S$_{2}$SeZn$_{3}$ in No. 44 (-3% isotropic strain within the (010) plane) was studied in DFT-PBEsol, where its a equals 3.739 Å, its cell length b equals 11.86 Å, its lattice parameter c equals 5.285 Å, its ρ$_{calc}$ equals 4.808 g/cm3, its nearest-neighbor distance averaged over all atoms equals 2.313 Å and its shortest Zn–neighbor distance in the first coordination shell equals 2.295 Å.